DFT results

r²SCAN run on monoclinic SrSe3 (#7) finished: hole conductivity effective mass (directional harmonic mean) = 0.487 mₑ, arithmetic mean of the Voigt and Reuss shear moduli = 12.79 GPa, Hill-averaged Young's modulus = 33.70 GPa, Poisson's ratio (Voigt–Reuss–Hill average) = 0.317, speed of sound (longitudinal, polycrystalline) = 3.211 km s⁻¹
vdW-DF2 run on tetragonal SrWS4 (#88) finished: E_f = -1.44 eV/atom
rev-vdW-DF2 run on triclinic AgInSnTe3Se (#1) finished: E_f = -0.28 eV/atom
GGA-PBEsol run on CaMnRhP2 (I-4m2) finished: lowest ω_opt(Γ) (< 0 if imaginary) = 182.5 cm-1